Calculated properties

In2Rh in I4/mcm, No. 140; DFT-PBEsol; lowest optical-branch frequency at the BZ center (negative for an imaginary mode): 71.36 1/cm; e-ph resistivity at 300 K (I ∥ ab): 10.81 uOhm cm; phonon-induced electrical resistivity in the c direction at 300 K: 22.76 uOhm cm; total EPC strength λ: 0.572; electronic MFP λe (T = 300 K): 8.513 nm
chalcopyrite AgInS2 in I-42d, No. 122, under uniaxial strain of -1% in the [100] direction; SevenNet-0 (machine-learned potential) (remark: without LO-TO splitting); highest Γ-point phonon frequency: 293 1/cm
Nb5Ag in Cmmm; MACE-MPA-0 (machine-learned potential); volume: 18.1 Å^3/atom
Rh3Pd in I4/mmm; DFT-PBEsol; calculated Eg: 0.00 eV
Cd4PdSr in P-6m2, No. 187; DFT-PBEsol; volume: 22.7 Å^3/atom
CGe4Sn3 in P3m1, No. 156, at 6 GPa; AM05; density of states N(E) averaged over approximately EF ± 0.2 eV: 0.134 states/eV per atom
MgSSe4Zn4 in R3m, No. 160; DFT-HSE06; calculated Eg: 2.61 eV
Al2As2Cs2S in C2/m, No. 12, at 2 GPa; DFT-r2SCAN; volume: 27.9 Å^3/atom
CuNiSb in P4/nmm, No. 129; DFT-r2SCAN; room-temperature resistivity: 14.8 uOhm cm
AsO6PbPt in P312, No. 149; DFT-PBEsol; heat of formation: -1.01 eV/atom
Ba4SbAs3O14 in C2/m; SevenNet-l3i5 (machine-learned potential) (remark: doubtful: the cell and its end members may not have kept one structure); ΔE_mix vs. Imma Ba2Sb2O7 and Imma Ba2As2O7: -11.41 meV per atom
ReMn2Ga in Fm-3m; HSE12 (remark: doubtful: the cells may be in different spin or electronic states, so their differences needn't come from the stated change); lowest optical-branch frequency at the BZ center (negative for an imaginary mode): -40.68 1/cm